Computed values

When MoBr₄* → MoBr₃* + Br* on Mo(110) precovered with 10.7 Si/nm² (in-plane cell area 1.12 nm²) is calculated with harmonic transition-state theory on rev-vdW-DF2 (remark: this method missed its lab check on clean surfaces' barriers; no saddle was found on the path; may be too fast, as any rise to the separated fragments isn't counted), the log10 of the forward rate coefficient in s⁻¹ at 200 °C is 11.7, the log10 of the forward rate coefficient in s⁻¹ at 300 °C is 12.0, the log10 of the forward rate coefficient in s⁻¹ at 400 °C is 12.2 and the common logarithm of the reaction probability per molecule striking the surface from the gas at 300 °C is 0.0. When the reaction Ir(MeCp)(cod)* → Ir(cod)* + (MeCp)* on Ir(211) precovered with 7.7 CO per nm² (1.82 nm² cell, cod: 1,5-cyclooctadiene) is calculated with harmonic transition-state theory on optB88-vdW//rev-vdW-DF2 (remark: the same calculation in rev-vdW-DF2 missed its lab check on clean surfaces' barriers; no saddle, and the path may rise further; may be too fast, as any rise to the separated fragments isn't counted), the log10 of the forward rate coefficient in s⁻¹ at 200 °C is -1.4, the log10 of the forward rate coefficient in s⁻¹ at 300 °C is 0.8, the log10 of the forward rate coefficient in s⁻¹ at 400 °C is 2.3 and the log10 of the unblocked reaction probability per gas-surface encounter at 300 °C (no blocking by the layer) is -6.1.